- Zr$_2$N$_2$Te [P6$_3$/mmc, No. 194], at 10 GPa: r2SCAN-L density of electronic states g(E) within roughly 0.2 eV on either side of the Fermi level 0.068 states/eV per atom